Computed values

| Compound | Space group | Case | experimental value | Method | Remark | Result |
|---|---|---|---|---|---|---|
| K2NaNbSe4 | No. 121 | - | - | HISS | - | calculated direct gap Eg,dir 2.711 eV; hole effective mass (harmonic mean over directions) 0.867 m_e |
| Au3Cu | No. 166 | - | Au3Cu (phase not stated): formation enthalpy -16.1 kJ/mol (298 K) | WC | doubtful: it includes the strain energy of another functional's geometry | E_form 0.02 eV/atom |
| SrPdGa4 | No. 63 | - | - | r2SCAN meta-GGA | - | cell volume per atom 19.6 A^3/atom |
| YPd8Ga4 | No. 12 | In incorporated on the Ga sublattice, 1/8 substitution | - | MACE-MPA-0 (machine-learned potential) | - | substitution energy E_sub 0.76 eV |
| CdSe | No. 136 | - | CdSe (hexagonal, P63mc): formation enthalpy -136 kJ/mol | DFT-LDA | doubtful: it includes the strain energy of another functional's geometry | E_form -0.47 eV/atom |
| W2P3 | No. 12 | - | - | r2SCAN meta-GGA | - | shortest nearest-neighbor distance 2.233 Å |
| ScAgTiS4 | Imma | Ga substituting for Ti, 1 in 4 | - | DFT-LDA | doubtful: it includes the strain energy of another functional's geometry | substitution energy E_sub 3.06 eV |
| Rh2Ga2Ge | P-3m1 | Pb substituting for Ga, 1 in 12 | - | HISS | doubtful: the cell isn't fully relaxed | DOS near EF (about ±0.4 eV) 0.317 states/eV per atom |
| FeCoPd2Ni5 | No. 8 | - | - | PET-OMat-S (machine-learned potential) | - | cell volume per atom 12.0 A^3/atom |
| CoNiCu4 | P3m1 | - | - | DFT (PBEsol) | - | elastic modulus C13 111.1 GPa; elastic modulus C33 329.2 GPa; elastic modulus C44 61.84 GPa; max. atomic spin moment ms 1.622 μ_B; Poisson's ratio (Hill) 0.326; longitudinal wave speed cL in a polycrystal 5.537 km/s |
| Ti2NbRu6Al3 | No. 12 | neutral vacancy on the Ru sublattice (next to 4 Al, 1 Nb and 3 Ti), 24-atom host supercell | - | HSE12s | - | DOS near EF (about ±0.4 eV) 0.388 states/eV per atom |
| BaAg3Sn | I4mm | (100) surface, 7.4 Å film | - | DFT (PBEsol) | - | workfunction 3.65 eV |
| Zn6S2SeTe3 | Cm | - | - | PBEsol0 | - | calculated largest eigenvalue gap in the neighborhood of the Fermi level 2.298 eV; calculated occupied-unoccupied gap 2.298 eV |
| ordered In0.5Ga0.5P | No. 8 | neutral In self-interstitial, vs. pure elements, 32 atoms/cell | - | HSE06 hybrid DFT | doubtful: it includes the strain energy of another functional's geometry | E_form 4.48 eV |
| (10-10)-oriented Cs3F2Cl surface | No. 164 | film thickness 7.6 Å | - | r2SCAN meta-GGA | - | calculated direct gap Eg,dir 5.021 eV |
| NbMo3S6Se2 | No. 6 | - | - | r2SCAN meta-GGA | - | DOS near EF (about ±0.4 eV) 0.306 states/eV per atom |